Q: What does r2SCAN give for TlNi8F24 [Pm-3]?
A: The incompressibility is 63 GPa.

Q: What does r2SCAN+rVV10 give for Ir2GeTe [Pmc2_1]?
A: The net magnetization is 0.00 μ_B/atom.